Task: estimate the ωB97M-V//ωB97X-D3(BJ) result for the gas-phase dissociation CoCp(chd)⁻ → CoCp⁻ + chd (chd: 1,3-cyclohexadiene) (remark: not checked against measurements; the double hybrid and the other functionals disagree; spin-contaminated; a structure keeps a stray imaginary mode).
Answer: reaction energy for dissociation at 0 K 1.66 eV

Q: What does ωB97M-V//ωB97X-D3(BJ) give for the gas-phase dissociation Ni(OH)(dmamp)⁻ → Ni(OH) + dmamp⁻ (dmamp: 1-dimethylamino-2-methyl-2-propoxo) (remark: not checked against measurements)?
A: The reaction energy for dissociation at 0 K is 3.13 eV.

Task: estimate the ωB97M-V//ωB97X-D3(BJ) result for the gas-phase dissociation Sn(hmds)(OH)⁺ → Sn(OH)⁺ + hmds (hmds: bis(trimethylsilyl)amido) (remark: not checked against measurements).
Answer: reaction energy for dissociation at 0 K 2.39 eV

Task: estimate the ωB97M-V//ωB97X-D3(BJ) result for the gas-phase dissociation TeCl(NHtBu)⁻ → TeCl + NHtBu⁻ (remark: not checked against measurements).
Answer: reaction energy for dissociation at 0 K 2.95 eV

Task: estimate the ωB97M-V//ωB97X-D3(BJ) result for the gas-phase dissociation Pt(vtms)(CO)2⁺ → Pt(CO)2 + SiMe3(vinyl)⁺ (vtms: vinyltrimethylsilane) (remark: not checked against measurements).
Answer: reaction energy for dissociation at 0 K 2.40 eV

Q: What does ωB97M-V//ωB97X-D3(BJ) give for the gas-phase dissociation FeCpMe(CO)2⁻ → FeMe(CO)2 + Cp⁻ (remark: not checked against measurements; the double hybrid and the other functionals disagree; a ground state's spin is unsure)?
A: The reaction energy for dissociation at 0 K is 1.88 eV.

Task: estimate the ωB97M-V//ωB97X-D3(BJ) result for the gas-phase dissociation ScH(NEtMe)2⁺ (rearranged) → Sc(NEtMe)2⁺ (rearranged) + H (remark: not checked against measurements).
Answer: reaction energy for dissociation at 0 K 0.91 eV

Q: What does ωB97M-V//ωB97X-D3(BJ) give for the gas-phase dissociation Fe(CO)4(PMe3)⁻ (in loosely held pieces) → Fe(CO)4⁻ + PMe3 (remark: not checked against measurements; the double hybrid and the other functionals disagree)?
A: The reaction energy for dissociation at 0 K is 0.29 eV.

Task: estimate the ωB97M-V//ωB97X-D3(BJ) result for the gas-phase dissociation Mg(NH2)(NHtBu)⁺ → Mg(NHtBu)⁺ (rearranged) + NH2 (remark: not checked against measurements).
Answer: reaction energy for dissociation at 0 K 2.69 eV

Task: estimate the ωB97M-V//ωB97X-D3(BJ) result for the gas-phase dissociation Ni(OH)(iPr-amd)⁻ → Ni(OH)⁻ + iPr-amd (iPr-amd: N,N'-diisopropylacetamidinato) (remark: not checked against measurements; a ground state's spin is unsure).
Answer: reaction energy for dissociation at 0 K 3.70 eV

Q: What does ωB97M-V//ωB97X-D3(BJ) give for the gas-phase dissociation LaH(tBu)2⁻ (rearranged) → La(tBu)2 + H⁻ (remark: not checked against measurements)?
A: The reaction energy for dissociation at 0 K is 2.71 eV.

Q: What does ωB97M-V//ωB97X-D3(BJ) give for the gas-phase dissociation HfF3(NMe2)⁺ → HfF3 + NMe2⁺ (rearranged) (remark: not checked against measurements; a structure keeps a stray imaginary mode)?
A: The reaction energy for dissociation at 0 K is 1.35 eV.

Task: estimate the ωB97M-V//ωB97X-D3(BJ) result for the gas-phase dissociation Mg(EtCp)(OH)⁻ → Mg(OH) + EtCp⁻ (remark: not checked against measurements; the ion is at best metastable).
Answer: reaction energy for dissociation at 0 K 1.81 eV

Task: estimate the ωB97M-V//ωB97X-D3(BJ) result for the gas-phase dissociation Mo(NCMe)2⁺ (rearranged) → Mo(NCMe) + MeCN⁺ (NCMe: acetonitrile) (remark: not checked against measurements; unsure, as CCSD(T) disagrees).
Answer: reaction energy for dissociation at 0 K 8.46 eV

Task: estimate the ωB97M-V//ωB97X-D3(BJ) result for the gas-phase dissociation Y(NEtMe)2(OH)⁻ → Y(NEtMe)(OH)⁻ + NEtMe (remark: not checked against measurements).
Answer: reaction energy for dissociation at 0 K 3.06 eV

Task: estimate the ωB97M-V//ωB97X-D3(BJ) result for the gas-phase dissociation LaH(NEtMe)2⁻ → LaH(NEtMe)⁻ + NEtMe (remark: not checked against measurements).
Answer: reaction energy for dissociation at 0 K 3.26 eV